We ran r2SCAN on CaSnRuO<sub>6</sub> (space group P-31c, #163) and found that its size of the spin moment per ruthenium atom with spin-orbit interaction included is 1.12 μ_B and its net spin moment with SOC is 1.99 μB per formula unit.